According to DFT-r2SCAN, a configurationally random alloy of Ca2Ga0.5Al1.5O5 [#46] has a mean Ga–O NN distance of 1.93 Å and a mean Al–O NN distance of 1.88 Å. According to DFT-r2SCAN, a configurationally random alloy of ZnSi0.25Ge0.75N2 [#33] has a mean Si–N NN distance of 1.76 Å and a mean Ge–N NN distance of 1.86 Å. At the DFT-r2SCAN level, a configurationally random alloy of Lu2Ti0.5Sn1.5O7 [#227] shows a mean Ti–O NN distance of 1.96 Å and a mean Sn–O NN distance of 2.04 Å. At the DFT-r2SCAN level, a configurationally random alloy of (Al0.75Sc0.25)2O3 [#167] shows a mean Al–O NN distance of 1.94 Å and a mean Sc–O NN distance of 2.08 Å. At the DFT-r2SCAN level, a random alloy of Mg0.857Zn0.143V2O6 [C2/m] shows a mean Mg–O NN distance of 2.13 Å and a mean Zn–O NN distance of 2.13 Å. According to r²SCAN+rVV10, a configurationally random alloy of (Bi0.875Ru0.125)2Te3 [#166] has a mean Bi–Te NN distance of 3.16 Å and a mean Ru–Te NN distance of 2.72 Å. At the DFT-r2SCAN level, a configurationally random alloy of RuSi0.5Sc0.5 [#221] shows a mean Ru–Si NN distance of 2.59 Å and a mean Ru–Sc NN distance of 2.70 Å. According to DFT-r2SCAN, a configurationally random alloy of NbTaAs (Nb fraction 0.5) [#109] has a mean Nb–As NN distance of 2.62 Å and a mean Ta–As NN distance of 2.62 Å.